{"formula": "SrCa4Au2", "sg": "P21/m", "case": "(001) surface, 8.1 Å film", "xc": "AM05", "mean density of states in a window of roughly ±0.2 eV centred on E_F [states/eV per atom]": 0.546}
{"formula": "TaRhCoZn", "sg": "I-4m2", "xc": "r2SCAN meta-GGA", "mean density of states in a window of roughly ±0.2 eV centred on E_F [states/eV per atom]": 0.337, "Fermi velocity averaged over the Fermi surface [10⁵ m/s]": 5.562}
{"formula": "Ti2RuRh", "sg": "Fm-3m", "xc": "vdW-DF3-opt1", "mean density of states in a window of roughly ±0.2 eV centred on E_F [states/eV per atom]": 0.949, "Fermi velocity averaged over the Fermi surface [10⁵ m/s]": 3.196}
{"formula": "ZrIn3", "case": "(100) film, about 11 Å thick", "xc": "r2SCAN meta-GGA", "mean density of states in a window of roughly ±0.2 eV centred on E_F [states/eV per atom]": 0.672}
{"formula": "Pt2PdTe6", "case": "(11-20) film, about 10 Å thick ({10-10} on the underlying hexagonal axes), with Se for the outermost Te", "xc": "DFT (PBEsol)", "mean density of states in a window of roughly ±0.2 eV centred on E_F [states/eV per atom]": 0.498}
{"formula": "PuOsB4(010) slab", "sg": "Cmmm", "case": "14.1 Å film", "xc": "DFT (PBEsol)", "remark": "not the ground state", "mean density of states in a window of roughly ±0.2 eV centred on E_F [states/eV per atom]": 1.048, "spin polarization around the Fermi energy [%]": 76.51, "maximum local spin moment [Bohr magnetons]": 4.315}
{"formula": "GaGe2Bi(110) slab", "sg": "I-42d", "case": "6.4 Å film", "xc": "DFT (PBEsol)", "remark": "doubtful", "mean density of states in a window of roughly ±0.2 eV centred on E_F [states/eV per atom]": 0.321}
{"formula": "HfTaSi", "sg": "P4/nmm", "case": "(100) surface, 9.5 Å film", "xc": "r2SCAN+SOC", "mean density of states in a window of roughly ±0.2 eV centred on E_F [states/eV per atom]": 0.796}
{"formula": "V2Pt(101) slab", "sg": "I4/mmm", "case": "12.9 Å film", "xc": "r2SCAN+SOC", "mean density of states in a window of roughly ±0.2 eV centred on E_F [states/eV per atom]": 0.953}
{"formula": "Sr2Pd(101) slab", "sg": "I4/mcm", "case": "12.7 Å film", "xc": "TASK", "mean density of states in a window of roughly ±0.2 eV centred on E_F [states/eV per atom]": 0.489}
{"formula": "Mg5Hf3", "sg": "P4/mmm", "case": "(110) surface, 4.4 Å film", "xc": "MS0", "mean density of states in a window of roughly ±0.2 eV centred on E_F [states/eV per atom]": 0.776}
{"formula": "Mg4In2N(110) slab", "sg": "I4_1/amd", "case": "7.7 Å film", "xc": "HISS", "remark": "doubtful", "mean density of states in a window of roughly ±0.2 eV centred on E_F [states/eV per atom]": 0.339}
{"formula": "Zr4CN3", "sg": "P4/mmm", "xc": "HSEsol", "mean density of states in a window of roughly ±0.2 eV centred on E_F [states/eV per atom]": 0.255}
{"formula": "CuZn8(110) slab", "sg": "I4/mmm", "case": "11.4 Å film", "xc": "r2SCAN meta-GGA", "remark": "doubtful", "mean density of states in a window of roughly ±0.2 eV centred on E_F [states/eV per atom]": 0.320}
{"formula": "Ag9Cu(101) slab", "sg": "P4/mmm", "case": "11.3 Å film", "xc": "HSE06 hybrid DFT", "mean density of states in a window of roughly ±0.2 eV centred on E_F [states/eV per atom]": 0.236}
{"formula": "CaYPd4Al2", "sg": "P-6m2", "case": "(11-20) surface, 4.3 Å film", "xc": "r2SCAN+D3(BJ)", "remark": "doubtful", "mean density of states in a window of roughly ±0.2 eV centred on E_F [states/eV per atom]": 0.534}